Relaxed structures from a DFT study of these cases:
- MoCl5 adsorbed on a full inhibitor layer of 1,3-diisopropylimidazol-2-ylidene (bound by IiPr → C9H15N2* + ½ H2; 2.0 per nm²) on bare Mo(110)
- the reaction MoCl5 → MoCl4* + Cl* at a full inhibitor layer of 1,3-diisopropylimidazol-2-ylidene (bound by IiPr → C9H15N2* + ½ H2; 2.0 per nm²) on bare Mo(110)
- MoCl5 adsorbed on a full inhibitor layer of 1,3-diisopropylimidazol-2-ylidene (bound by IiPr → C9H15N2* + ½ H2; 2.0 per nm²), less one molecule per cell, on bare Mo(110)

They can include metastable forms and reference structures, such as a clean host or a free molecule. Learned potentials proposed many of the starting structures, and made any amorphous part.

A slab (C27Cl5H45Mo89N6, net moment 2.1 μB), relaxed in r2SCAN+rVV10 with the first 44 atoms held:
172
Lattice="12.9631 0 0 -6.1003 11.8623 0 0 0 27.5" pbc="T T F"
Mo 6.482 0 6
Mo 9.15 0.539 6
Mo 11.819 1.078 6
Mo 1.525 1.618 6
Mo 4.194 2.157 6
Mo 6.863 2.696 6
Mo 9.532 3.235 6
Mo -0.762 3.774 6
Mo 1.906 4.314 6
Mo 4.575 4.853 6
Mo 7.244 5.392 6
Mo -3.05 5.931 6
Mo -0.381 6.47 6
Mo 2.288 7.01 6
Mo 4.957 7.549 6
Mo 7.625 8.088 6
Mo -2.669 8.627 6
Mo 0 9.166 6
Mo 2.669 9.706 6
Mo 5.338 10.245 6
Mo -4.957 10.784 6
Mo -2.288 11.323 6
Mo 0 0 8.223
Mo 2.669 0.539 8.223
Mo 5.338 1.078 8.223
Mo 8.007 1.618 8.223
Mo 10.676 2.157 8.223
Mo 0.381 2.696 8.223
Mo 3.05 3.235 8.223
Mo 5.719 3.774 8.223
Mo 8.388 4.314 8.223
Mo -1.906 4.853 8.223
Mo 0.763 5.392 8.223
Mo 3.431 5.931 8.223
Mo 6.1 6.47 8.223
Mo 8.769 7.01 8.223
Mo -1.525 7.549 8.223
Mo 1.144 8.088 8.223
Mo 3.813 8.627 8.223
Mo 6.482 9.166 8.223
Mo -3.813 9.706 8.223
Mo -1.144 10.245 8.223
Mo 1.525 10.784 8.223
Mo 4.194 11.323 8.223
Mo 9.158 0.521 10.448
Mo 1.502 1.609 10.446
Mo 1.919 4.305 10.419
Mo 4.571 4.887 10.398
Mo 2.292 6.993 10.433
Mo -0.039 9.177 10.446
Mo 2.693 9.691 10.429
Mo 0.412 11.853 10.428
Mo 11.798 1.063 10.466
Mo 4.188 2.15 10.456
Mo 6.876 2.694 10.455
Mo 9.525 3.215 10.451
Mo -0.764 3.773 10.468
Mo 7.226 5.41 10.467
Mo -3.046 5.937 10.49
Mo -0.383 6.472 10.476
Mo 4.96 7.55 10.457
Mo 7.637 8.09 10.494
Mo -2.671 8.62 10.455
Mo 5.347 10.24 10.47
Mo -4.933 10.773 10.49
Mo -2.294 11.325 10.482
Mo 2.987 3.236 12.507
Mo 1.144 8.141 12.505
Mo 5.261 1.123 12.619
Mo 10.71 2.082 12.644
Mo 0.382 2.7 12.568
Mo 5.617 3.813 12.566
Mo -1.906 4.789 12.593
Mo 3.32 5.987 12.637
Mo 8.761 6.991 12.625
Mo 3.831 8.613 12.623
Mo -1.118 10.214 12.608
Mo 1.448 10.854 12.629
Mo 4.08 11.336 12.618
Mo -6.027 11.853 12.621
Mo 7.834 1.689 12.681
Mo 8.464 4.329 12.662
Mo 0.749 5.318 12.689
Mo 6.121 6.409 12.714
Mo -1.445 7.457 12.747
Mo 6.349 9.114 12.693
Mo -3.78 9.685 12.712
Mo 2.681 0.545 12.853
C 7.233 3.075 14.269
C 0.142 7.134 14.314
C 7.144 10.234 14.31
C 2.489 7.439 14.533
C 10.595 0.546 14.572
N 5.89 3.572 14.607
N 1.193 8.101 14.592
C 0.331 10.439 14.567
C 4.477 1.487 14.7
N 8.121 4.139 14.744
C 5.952 5.028 14.655
C 7.386 5.387 14.694
N 0.743 5.843 14.733
C 2.208 5.987 14.651
H -0.772 10.258 14.716
H 3.876 11.479 14.742
N 6.902 11.606 14.726
C 1.333 0.357 14.815
N -4.455 9.909 14.766
C -3.76 11.173 14.819
H 3.406 1.378 14.934
H 9.952 1.293 15.053
H 1.166 3.295 15.143
H 0.493 11.395 15.082
H 3.955 3.507 15.201
H 3.223 7.873 15.21
H 4.958 0.68 15.269
C 4.819 2.839 15.343
H 9.95 3.333 15.263
H -2.427 8.169 15.302
C 11.859 0.455 15.413
H 2.739 5.425 15.414
H 5.277 5.479 15.375
H 7.706 6.145 15.396
C 1.077 9.373 15.361
H 2.12 9.705 15.442
H 1.393 1.227 15.455
H -0.712 1.476 15.466
H -0.851 4.801 15.484
H -2.913 11.22 15.489
H -2.87 5.79 15.582
H 8.029 8.147 15.707
C 9.149 3.851 15.807
C 0.144 5.062 15.858
C -4.323 9.014 15.966
C 0.921 3.781 16.099
Cl 5.406 8.031 16.162
C -2.886 8.615 16.188
C 9.709 5.137 16.372
H 8.222 2.014 16.486
H -2.298 9.483 16.49
H 1.847 3.966 16.649
H 0.313 3.104 16.702
H -0.478 8.763 16.711
C 5.111 2.716 16.829
C 0.533 9.154 16.757
H 5.122 10.79 16.816
C 5.487 11.818 16.82
C 8.6 2.951 16.898
H 5.914 1.998 17
H -2.432 4.889 17.041
H 8.961 5.667 16.964
H -0.659 6.705 17.01
H -2.844 7.897 17.009
C 0.037 5.878 17.13
H 7.061 9.951 17.113
C -4.863 9.668 17.222
H 10.8 0.57 17.26
H 4.218 2.347 17.338
H 5.386 3.675 17.274
H 1.164 8.481 17.332
H 0.518 10.109 17.286
H 1.012 6.266 17.426
H 12.466 0.029 17.461
H 7.804 3.451 17.45
H -4.274 10.55 17.49
H 9.403 2.721 17.601
H -0.319 5.243 17.944
H 8.166 8.959 18.049
Cl 6.746 5.826 18.178
Mo 4.998 7.474 18.361
Cl 3.398 9.224 18.453
Cl 3.45 5.825 18.616
Cl 6.082 8.364 20.141

A slab (C27Cl5H45Mo89N6, net moment 2 μB), relaxed in r2SCAN+rVV10 with the first 44 atoms held:
172
Lattice="12.9631 0 0 -6.1003 11.8623 0 0 0 27.5" pbc="T T F"
Mo 6.482 0 6
Mo 9.15 0.539 6
Mo 11.819 1.078 6
Mo 1.525 1.618 6
Mo 4.194 2.157 6
Mo 6.863 2.696 6
Mo 9.532 3.235 6
Mo -0.762 3.774 6
Mo 1.906 4.314 6
Mo 4.575 4.853 6
Mo 7.244 5.392 6
Mo -3.05 5.931 6
Mo -0.381 6.47 6
Mo 2.288 7.01 6
Mo 4.957 7.549 6
Mo 7.625 8.088 6
Mo -2.669 8.627 6
Mo 0 9.166 6
Mo 2.669 9.706 6
Mo 5.338 10.245 6
Mo -4.957 10.784 6
Mo -2.288 11.323 6
Mo 0 0 8.223
Mo 2.669 0.539 8.223
Mo 5.338 1.078 8.223
Mo 8.007 1.618 8.223
Mo 10.676 2.157 8.223
Mo 0.381 2.696 8.223
Mo 3.05 3.235 8.223
Mo 5.719 3.774 8.223
Mo 8.388 4.314 8.223
Mo -1.906 4.853 8.223
Mo 0.763 5.392 8.223
Mo 3.431 5.931 8.223
Mo 6.1 6.47 8.223
Mo 8.769 7.01 8.223
Mo -1.525 7.549 8.223
Mo 1.144 8.088 8.223
Mo 3.813 8.627 8.223
Mo 6.482 9.166 8.223
Mo -3.813 9.706 8.223
Mo -1.144 10.245 8.223
Mo 1.525 10.784 8.223
Mo 4.194 11.323 8.223
Mo 1.498 1.607 10.447
Mo 9.523 3.217 10.445
Mo 1.922 4.304 10.418
Mo 4.569 4.887 10.402
Mo 2.294 6.992 10.436
Mo -0.037 9.184 10.442
Mo 2.7 9.698 10.432
Mo 0.414 11.855 10.428
Mo 9.159 0.52 10.455
Mo 11.801 1.056 10.463
Mo 4.183 2.148 10.456
Mo 6.871 2.691 10.456
Mo -0.763 3.776 10.467
Mo 7.222 5.408 10.468
Mo -3.043 5.938 10.487
Mo -0.382 6.469 10.467
Mo 4.953 7.548 10.453
Mo 7.64 8.086 10.492
Mo -2.668 8.62 10.456
Mo 5.344 10.235 10.47
Mo -4.937 10.775 10.491
Mo -2.3 11.327 10.489
Mo 2.988 3.23 12.506
Mo 1.145 8.144 12.469
Mo 5.262 1.113 12.625
Mo 10.73 2.105 12.609
Mo 0.39 2.701 12.575
Mo 5.606 3.803 12.577
Mo -1.906 4.805 12.592
Mo 3.313 5.999 12.647
Mo 8.771 6.998 12.625
Mo 3.839 8.587 12.64
Mo -1.11 10.222 12.615
Mo 1.456 10.864 12.629
Mo -6.056 11.835 12.63
Mo 7.839 1.694 12.683
Mo 8.462 4.325 12.651
Mo 0.749 5.328 12.692
Mo 6.139 6.392 12.713
Mo -1.44 7.477 12.737
Mo 6.369 9.059 12.676
Mo -3.772 9.672 12.714
Mo 4.075 11.364 12.655
Mo 2.661 0.542 12.868
C 7.267 3.092 14.271
C 0.166 7.192 14.295
C 7.21 10.13 14.279
C 10.605 0.643 14.578
H 10.803 1.759 14.637
N 5.91 3.543 14.608
C 2.129 5.907 14.644
C 2.545 7.336 14.584
N 1.285 8.09 14.569
C 0.358 10.4 14.585
C 4.446 1.477 14.674
N 8.123 4.188 14.747
C 5.922 4.998 14.658
C 7.341 5.409 14.681
N 0.664 5.872 14.723
N 6.807 11.456 14.703
C 1.157 0.355 14.801
H 3.345 1.482 14.83
N -4.386 9.939 14.779
H -0.714 10.112 14.757
C -3.821 11.273 14.818
H 0.567 3.257 15.047
H 9.64 0.559 15.092
H 0.462 11.352 15.122
H 4.8 0.606 15.239
H 2.272 9.742 15.194
H 10.052 3.636 15.276
C 1.241 9.38 15.303
H 1.122 1.234 15.43
C 4.906 2.758 15.392
H 2.619 5.264 15.368
H 5.213 5.43 15.355
H 7.642 6.198 15.356
H 3.24 7.668 15.358
H -2.43 8.107 15.375
H 4.641 9.881 15.403
H 4.065 3.459 15.455
H -1.072 5.115 15.464
H -3.016 11.395 15.531
C 5.552 11.83 15.469
C 9.163 3.972 15.825
C -0.041 5.168 15.835
H 9.804 6.044 15.822
H 8.072 8.287 15.893
C 0.487 3.761 16.021
C -4.228 9.143 16.044
H 12.021 0.659 16.238
C -2.797 8.688 16.225
C 4.93 10.626 16.15
H 8.434 1.994 16.319
H -2.138 9.55 16.36
H 1.465 3.754 16.509
C 9.49 5.273 16.528
H -0.209 3.197 16.646
H 4.035 10.957 16.681
H 6.193 1.709 16.76
C 5.398 2.456 16.793
C 8.76 2.904 16.822
C 0.956 9.224 16.789
Cl 5.697 7.476 16.891
H 5.587 10.144 16.866
H -0.53 6.9 17.024
H -0.077 8.929 16.966
H 8.647 5.635 17.122
C 0.011 5.962 17.126
H -2.728 8.083 17.131
H 7.39 10.504 17.099
H 10.316 5.095 17.218
H 5.75 3.353 17.299
H 1.62 8.49 17.252
C -4.666 9.933 17.271
H 1.122 10.183 17.283
H 4.572 2.059 17.385
H 9.627 2.665 17.443
H 1.044 6.16 17.419
H 7.963 3.254 17.479
H -3.883 10.625 17.589
Cl 3.552 5.149 17.717
H -0.446 5.387 17.933
H 8.096 9.246 18.095
Mo 5.106 6.604 18.923
Cl 6.165 4.749 19.686
Cl 3.335 7.516 19.984
Cl 6.645 8.001 20.013

A slab (C27H45Mo88N6), relaxed in r2SCAN+rVV10 with the first 44 atoms held:
166
Lattice="12.9631 0 0 -6.1003 11.8623 0 0 0 25" pbc="T T F"
Mo 6.482 0 6
Mo 9.15 0.539 6
Mo 11.819 1.078 6
Mo 1.525 1.618 6
Mo 4.194 2.157 6
Mo 6.863 2.696 6
Mo 9.532 3.235 6
Mo -0.762 3.774 6
Mo 1.906 4.314 6
Mo 4.575 4.853 6
Mo 7.244 5.392 6
Mo -3.05 5.931 6
Mo -0.381 6.47 6
Mo 2.288 7.01 6
Mo 4.957 7.549 6
Mo 7.625 8.088 6
Mo -2.669 8.627 6
Mo 0 9.166 6
Mo 2.669 9.706 6
Mo 5.338 10.245 6
Mo -4.957 10.784 6
Mo -2.288 11.323 6
Mo 0 0 8.223
Mo 2.669 0.539 8.223
Mo 5.338 1.078 8.223
Mo 8.007 1.618 8.223
Mo 10.676 2.157 8.223
Mo 0.381 2.696 8.223
Mo 3.05 3.235 8.223
Mo 5.719 3.774 8.223
Mo 8.388 4.314 8.223
Mo -1.906 4.853 8.223
Mo 0.763 5.392 8.223
Mo 3.431 5.931 8.223
Mo 6.1 6.47 8.223
Mo 8.769 7.01 8.223
Mo -1.525 7.549 8.223
Mo 1.144 8.088 8.223
Mo 3.813 8.627 8.223
Mo 6.482 9.166 8.223
Mo -3.813 9.706 8.223
Mo -1.144 10.245 8.223
Mo 1.525 10.784 8.223
Mo 4.194 11.323 8.223
Mo 1.5 1.605 10.444
Mo 1.919 4.31 10.424
Mo 4.572 4.887 10.399
Mo 2.292 6.998 10.432
Mo 4.953 7.553 10.443
Mo -0.037 9.182 10.445
Mo 2.695 9.703 10.433
Mo 0.41 11.858 10.434
Mo 9.156 0.524 10.461
Mo 11.799 1.053 10.468
Mo 4.18 2.148 10.457
Mo 6.87 2.692 10.46
Mo 9.524 3.213 10.453
Mo -0.763 3.769 10.464
Mo 7.229 5.406 10.457
Mo -3.041 5.937 10.487
Mo -0.38 6.467 10.473
Mo 7.639 8.084 10.487
Mo -2.665 8.617 10.459
Mo 5.345 10.24 10.467
Mo -4.934 10.775 10.489
Mo -2.3 11.327 10.492
Mo 2.987 3.233 12.503
Mo 1.14 8.141 12.478
Mo 5.249 1.127 12.64
Mo 10.733 2.102 12.627
Mo 0.388 2.7 12.571
Mo 5.616 3.806 12.552
Mo -1.895 4.803 12.591
Mo 3.318 6.004 12.65
Mo 8.775 6.989 12.621
Mo 3.835 8.595 12.629
Mo -1.115 10.227 12.613
Mo 1.449 10.872 12.627
Mo -6.054 11.83 12.629
Mo 7.822 1.706 12.698
Mo 8.466 4.324 12.65
Mo 0.74 5.327 12.686
Mo 6.131 6.395 12.719
Mo 6.371 9.048 12.666
Mo -3.767 9.656 12.712
Mo 4.07 11.363 12.665
Mo -1.433 7.465 12.754
Mo 2.658 0.534 12.874
C 7.212 3.135 14.277
C 0.201 7.179 14.32
C 7.232 10.11 14.26
C 10.614 0.597 14.626
N 5.868 3.645 14.611
C 2.585 7.414 14.557
N 1.291 8.118 14.581
C 0.336 10.422 14.586
C 4.468 1.549 14.721
H 10.878 1.698 14.669
N 8.105 4.201 14.747
C 5.933 5.113 14.662
C 7.372 5.46 14.68
N 0.764 5.874 14.737
C 2.237 5.964 14.653
N 6.813 11.427 14.694
C 1.156 0.344 14.795
N -4.371 9.927 14.786
H -0.737 10.138 14.755
C -3.809 11.267 14.818
H 3.384 1.444 14.918
H 0.969 3.306 15.089
H 3.916 3.57 15.14
H 0.445 11.376 15.117
H 9.661 0.556 15.171
H 2.245 9.787 15.209
H 4.934 0.755 15.322
C 4.786 2.921 15.328
H 9.907 3.393 15.348
H 3.281 7.802 15.306
C 1.219 9.407 15.305
H 4.573 9.843 15.261
H 1.102 1.217 15.432
H 2.737 5.37 15.414
H 5.258 5.554 15.392
H 7.721 6.23 15.354
H -2.488 8.054 15.385
H -0.899 4.987 15.508
H -3.001 11.395 15.53
C 5.564 11.736 15.48
H -2.959 5.87 15.667
C 9.084 3.917 15.847
C 0.127 5.137 15.858
H 8.024 8.306 15.901
C 0.769 3.778 16.061
C -4.248 9.142 16.051
C 4.952 10.473 16.072
C -2.833 8.638 16.241
H 12.02 0.513 16.302
C 9.624 5.2 16.442
H -2.151 9.481 16.372
H 8.101 2.101 16.485
H 0.094 3.138 16.634
H 1.714 3.848 16.608
H 5.657 9.879 16.65
H 4.119 10.761 16.717
C 5.024 2.853 16.832
C 0.915 9.249 16.789
C 8.499 3.018 16.921
H -0.108 8.912 16.949
H 8.864 5.72 17.031
H -0.462 6.852 17.031
H 5.826 2.15 17.059
H -2.516 4.956 17.115
C 0.127 5.944 17.143
H -2.778 8.023 17.143
H 7.4 10.541 17.111
H 5.283 3.832 17.247
H 4.116 2.5 17.325
H 1.599 8.543 17.266
C -4.663 9.956 17.277
H 1.033 10.219 17.278
H 1.147 6.216 17.426
H 7.702 3.526 17.469
H 9.286 2.755 17.632
H -3.865 10.642 17.57
H -0.296 5.351 17.957
H 8.119 9.282 18.117

A slab (C27H45Mo88N6), relaxed in r2SCAN+rVV10 with the first 44 atoms held:
166
Lattice="12.9631 0 0 -6.1003 11.8623 0 0 0 25" pbc="T T F"
Mo 6.482 0 6
Mo 9.15 0.539 6
Mo 11.819 1.078 6
Mo 1.525 1.618 6
Mo 4.194 2.157 6
Mo 6.863 2.696 6
Mo 9.532 3.235 6
Mo -0.762 3.774 6
Mo 1.906 4.314 6
Mo 4.575 4.853 6
Mo 7.244 5.392 6
Mo -3.05 5.931 6
Mo -0.381 6.47 6
Mo 2.288 7.01 6
Mo 4.957 7.549 6
Mo 7.625 8.088 6
Mo -2.669 8.627 6
Mo 0 9.166 6
Mo 2.669 9.706 6
Mo 5.338 10.245 6
Mo -4.957 10.784 6
Mo -2.288 11.323 6
Mo 0 0 8.223
Mo 2.669 0.539 8.223
Mo 5.338 1.078 8.223
Mo 8.007 1.618 8.223
Mo 10.676 2.157 8.223
Mo 0.381 2.696 8.223
Mo 3.05 3.235 8.223
Mo 5.719 3.774 8.223
Mo 8.388 4.314 8.223
Mo -1.906 4.853 8.223
Mo 0.763 5.392 8.223
Mo 3.431 5.931 8.223
Mo 6.1 6.47 8.223
Mo 8.769 7.01 8.223
Mo -1.525 7.549 8.223
Mo 1.144 8.088 8.223
Mo 3.813 8.627 8.223
Mo 6.482 9.166 8.223
Mo -3.813 9.706 8.223
Mo -1.144 10.245 8.223
Mo 1.525 10.784 8.223
Mo 4.194 11.323 8.223
Mo 6.489 0.022 10.408
Mo 11.793 1.055 10.45
Mo 1.506 1.617 10.433
Mo 9.53 3.211 10.432
Mo 1.923 4.312 10.419
Mo 4.571 4.878 10.414
Mo 2.289 6.996 10.432
Mo 2.685 9.699 10.439
Mo 9.142 0.51 10.469
Mo 4.182 2.16 10.468
Mo 6.856 2.683 10.491
Mo -0.756 3.781 10.46
Mo 7.221 5.398 10.452
Mo -3.045 5.94 10.483
Mo -0.372 6.486 10.481
Mo 4.957 7.553 10.454
Mo 7.637 8.085 10.491
Mo -2.673 8.614 10.45
Mo -0.023 9.197 10.454
Mo 5.35 10.233 10.467
Mo -4.938 10.765 10.464
Mo -2.276 11.323 10.475
Mo 3.005 3.23 12.545
Mo 1.132 8.193 12.537
Mo -1.111 10.291 12.548
Mo 10.739 2.115 12.599
Mo 0.414 2.712 12.553
Mo 5.609 3.776 12.604
Mo 8.485 4.3 12.621
Mo -1.879 4.799 12.581
Mo 3.318 5.989 12.644
Mo 8.776 6.982 12.628
Mo 3.837 8.6 12.611
Mo -6.053 11.849 12.593
Mo 2.661 0.534 12.721
Mo 7.877 1.675 12.698
Mo 0.758 5.327 12.698
Mo 6.122 6.404 12.69
Mo -1.465 7.458 12.741
Mo 6.363 9.09 12.697
Mo -3.816 9.662 12.705
Mo 1.535 10.84 12.706
Mo 4.13 11.358 12.675
Mo 5.271 1.099 12.78
C 7.412 3.149 14.288
C 0.135 7.152 14.296
C 7.223 10.225 14.28
C 2.475 7.505 14.529
C 10.683 0.648 14.577
H 10.662 1.781 14.609
N 6.076 3.67 14.637
C 6.134 5.136 14.649
C 7.592 5.469 14.578
C 2.212 6.032 14.645
N 1.154 8.143 14.616
C 1.357 0.404 14.711
N 8.313 4.21 14.726
N 0.744 5.872 14.739
C -3.704 11.235 14.712
N 6.944 11.594 14.68
N -4.38 9.948 14.77
H -0.864 10.245 14.865
C 1.8 10.496 14.939
C 5.156 1.446 15.002
H 9.752 0.413 15.105
H 0.55 3.265 15.236
H 10.275 3.717 15.213
H 7.97 6.263 15.202
H 3.203 7.949 15.213
H 2.861 10.32 15.152
H 1.418 1.287 15.335
H 4.148 3.325 15.251
H -2.832 11.329 15.338
H 6.044 0.951 15.415
H 2.747 5.469 15.408
H 5.518 5.587 15.427
C 11.866 0.242 15.464
H 4.291 0.958 15.46
C 5.136 2.89 15.477
H 7.012 7.938 15.462
C 0.999 9.33 15.505
H 1.527 11.402 15.496
H -0.905 5.197 15.703
H -3.393 8.389 15.734
C -0.451 9.698 15.73
C 9.371 4 15.774
C 0.158 5.25 15.948
H -2.97 6.087 15.885
H -1.086 8.834 15.923
H 12.276 1.132 15.956
C -4.187 9.094 16.004
H 5.035 10.171 16.064
H 8.616 2.014 16.205
C 0.675 3.842 16.16
H 1.733 3.825 16.438
C 7.508 8.33 16.35
C 9.664 5.276 16.541
H 1.405 9.005 16.48
C 5.352 11.107 16.53
H -0.494 10.392 16.572
C 9.01 2.881 16.735
H 6.795 8.975 16.858
C 5.413 3.051 16.97
H 0.108 3.359 16.96
H -0.107 7.104 17.037
H 7.762 7.514 17.029
H 8.79 5.595 17.113
H -2.754 10.328 17.124
H 4.514 11.513 17.1
C 0.362 6.129 17.174
C -3.753 9.906 17.221
H 6.17 10.899 17.221
H 6.307 2.497 17.253
H 9.907 2.579 17.281
H 5.535 4.1 17.26
H -2.498 5.073 17.255
H 1.427 6.279 17.372
H -4.456 10.72 17.416
H 4.572 2.64 17.534
H 8.268 3.22 17.46
H -0.078 5.656 18.054
H -3.751 9.248 18.093

A slab (C27H45Mo88N6), relaxed in r2SCAN+rVV10 with the first 44 atoms held:
166
Lattice="12.9631 0 0 -6.1003 11.8623 0 0 0 25" pbc="T T F"
Mo 6.482 0 6
Mo 9.15 0.539 6
Mo 11.819 1.078 6
Mo 1.525 1.618 6
Mo 4.194 2.157 6
Mo 6.863 2.696 6
Mo 9.532 3.235 6
Mo -0.762 3.774 6
Mo 1.906 4.314 6
Mo 4.575 4.853 6
Mo 7.244 5.392 6
Mo -3.05 5.931 6
Mo -0.381 6.47 6
Mo 2.288 7.01 6
Mo 4.957 7.549 6
Mo 7.625 8.088 6
Mo -2.669 8.627 6
Mo 0 9.166 6
Mo 2.669 9.706 6
Mo 5.338 10.245 6
Mo -4.957 10.784 6
Mo -2.288 11.323 6
Mo 0 0 8.223
Mo 2.669 0.539 8.223
Mo 5.338 1.078 8.223
Mo 8.007 1.618 8.223
Mo 10.676 2.157 8.223
Mo 0.381 2.696 8.223
Mo 3.05 3.235 8.223
Mo 5.719 3.774 8.223
Mo 8.388 4.314 8.223
Mo -1.906 4.853 8.223
Mo 0.763 5.392 8.223
Mo 3.431 5.931 8.223
Mo 6.1 6.47 8.223
Mo 8.769 7.01 8.223
Mo -1.525 7.549 8.223
Mo 1.144 8.088 8.223
Mo 3.813 8.627 8.223
Mo 6.482 9.166 8.223
Mo -3.813 9.706 8.223
Mo -1.144 10.245 8.223
Mo 1.525 10.784 8.223
Mo 4.194 11.323 8.223
Mo 1.501 1.605 10.444
Mo 1.919 4.31 10.425
Mo 4.572 4.888 10.4
Mo 2.291 6.998 10.431
Mo 4.951 7.551 10.444
Mo -0.038 9.183 10.444
Mo 2.696 9.704 10.433
Mo 0.41 11.858 10.433
Mo 9.156 0.523 10.461
Mo 11.798 1.052 10.468
Mo 4.18 2.148 10.455
Mo 6.87 2.693 10.458
Mo 9.523 3.214 10.455
Mo -0.763 3.769 10.465
Mo 7.231 5.407 10.458
Mo -3.041 5.936 10.486
Mo -0.38 6.467 10.471
Mo 7.64 8.083 10.488
Mo -2.664 8.616 10.459
Mo 5.346 10.239 10.466
Mo -4.934 10.775 10.489
Mo -2.301 11.327 10.491
Mo 2.984 3.232 12.503
Mo 5.617 3.804 12.549
Mo 1.142 8.141 12.474
Mo 5.249 1.125 12.635
Mo 10.734 2.099 12.628
Mo 0.389 2.696 12.571
Mo 8.467 4.324 12.65
Mo -1.894 4.802 12.59
Mo 8.775 6.992 12.621
Mo 3.835 8.594 12.63
Mo -1.115 10.227 12.613
Mo 1.45 10.873 12.628
Mo -6.054 11.828 12.63
Mo 7.821 1.707 12.699
Mo 0.739 5.327 12.683
Mo 3.317 6.003 12.652
Mo 6.138 6.392 12.723
Mo 6.371 9.048 12.664
Mo -3.765 9.655 12.712
Mo 4.07 11.363 12.666
Mo -1.43 7.466 12.754
Mo 2.659 0.532 12.878
C 7.198 3.137 14.274
C 0.206 7.178 14.319
C 7.231 10.106 14.26
C 10.616 0.598 14.627
N 5.853 3.643 14.612
C 2.591 7.412 14.56
N 1.297 8.116 14.578
C 0.338 10.419 14.586
C 4.46 1.541 14.711
H 10.89 1.698 14.667
N 8.089 4.208 14.744
C 5.914 5.11 14.664
C 7.349 5.464 14.685
N 0.769 5.872 14.735
C 2.242 5.963 14.654
N 6.812 11.422 14.695
C 1.156 0.339 14.798
N -4.371 9.922 14.785
H -0.735 10.132 14.754
C -3.809 11.261 14.821
H 3.375 1.431 14.903
H 0.979 3.306 15.087
H 3.892 3.562 15.107
H 0.445 11.373 15.116
H 9.665 0.566 15.175
H 2.248 9.787 15.208
H 4.926 0.752 15.319
C 4.762 2.918 15.314
H 3.283 7.796 15.314
C 1.223 9.405 15.303
H 4.574 9.838 15.255
H 1.101 1.21 15.437
H 9.852 3.354 15.383
H 2.74 5.37 15.418
H 5.233 5.551 15.389
H 7.694 6.23 15.366
H -2.481 8.054 15.382
H -0.894 4.983 15.504
H -3.003 11.388 15.535
C 5.564 11.732 15.48
H -2.951 5.847 15.626
C 9.047 3.922 15.86
C 0.131 5.135 15.855
H 8.029 8.294 15.893
C -4.247 9.132 16.047
C 0.773 3.776 16.059
C 4.948 10.468 16.067
C -2.831 8.634 16.239
H 12.02 0.505 16.305
C 9.627 5.204 16.421
H -2.153 9.48 16.374
H 8.015 2.152 16.546
H 0.095 3.134 16.627
H 1.715 3.845 16.612
H 5.649 9.874 16.651
H 4.111 10.756 16.707
C 4.969 2.86 16.822
C 0.919 9.246 16.787
H -0.104 8.906 16.946
C 8.421 3.078 16.955
H 8.887 5.756 17.006
H -0.465 6.847 17.029
H 5.771 2.164 17.073
H -2.512 4.956 17.091
C 0.129 5.942 17.141
H -2.774 8.018 17.14
H 7.392 10.522 17.108
H 5.21 3.842 17.239
H 4.052 2.501 17.295
H 1.604 8.541 17.264
C -4.669 9.94 17.275
H 1.034 10.215 17.277
H 1.149 6.221 17.42
H 7.623 3.623 17.463
H -3.875 10.628 17.573
H 9.185 2.827 17.695
H -0.288 5.348 17.956
H 8.113 9.263 18.113
